DFT results

PBEsol+DMFT predicts that intermetallic TaTiCo₆ (space group Cmmm, no. 65) (remark: doubtful: the result may have an error that comes from the set-up or the analysis) has a largest instantaneous d-shell magnetic moment of 1.611 μB.
SCAN predicts that a neutral Ru-site vacancy (V_Ru) in intermetallic Nb₅Ru (space group P4/mmm, no. 123) (supercell of 24 atoms) has a near-Fermi-level density of states (DOS, window half-width ≈ 0.4 eV) of 0.955 states/eV per atom.